- KNa3InGa3BiSb15 [Pm], temperature: 600, bands: hse06, carriers: electrons, doping: 19: phonons at Γ and the response to a field (r2SCAN+rVV10) static dielectric constant used in AMSET 17.9, ħω_po 13 meV
- Pb3Cd2O8 [P6_3mc], temperature: 900, bands: hse06, carriers: electrons, doping: 19: phonons at Γ and the response to a field (r2SCAN) static dielectric constant used in AMSET 13.2, ħω_po 45 meV